Computed values

wurtzite GaN doped with 16.7% Sc on the cation sites, cell relaxed to zero stress, single Ga$_{40}$Sc$_8$N$_{48}$ SQS, lowest-energy polarization inversion path found with no imposed uniformity, 48 f.u. | r²SCAN+rVV10 (remark: not checked against measurements) | polarisation switching barrier: 103.2 meV per formula unit
Ce-doped o-HfO$_2$ (Pca2₁) at 12.5% of the cation sites, with the dopants layered in successive adjacent cation planes perpendicular to b, Hf$_{28}$Ce$_4$O$_{64}$ cell at zero stress, most favorable ferroelectric switching path found without constraints in 32 formula units | DFT-r2SCAN (remark: not checked against measurements) | polarisation switching barrier: 52.7 meV per formula unit
polar orthorhombic (Pca21) ZrO2 with Fe on 12.5% of the cation sites and compensating vacancies on 3.12% of the O sites, stress-free, one quasi-random Zr28Fe4O62 cell, uniform polarization reversal with the polar and spacer layers swapping roles | r²SCAN+rVV10 (remark: not checked against measurements) | polarisation switching barrier: 59.0 meV per formula unit | E$_{reversed}$ − E$_{initial}$ (dopants fixed in place): 48.3 meV per formula unit | ½ΔP on switching, c-axis component: 42.9 μC/cm²
polar orthorhombic (Pca2_1) Hf$_{0.5}$Zr$_{0.5}$O$_2$, Gd on 12.5% of cation sites, Ti on 6.25% of cation sites, compensating O vacancies on 3.12% of O sites, cell relaxed to zero stress, single Hf$_{13}$Zr$_{13}$Gd$_4$Ti$_2$O$_{62}$ SQS, lowest-energy polarization inversion path found with no imposed uniformity, 32 f.u. | HSE06 on r²SCAN+rVV10 geometries (remark: not checked against measurements; the polar phase is strongly distorted) | polarisation switching barrier: 59.7 meV per formula unit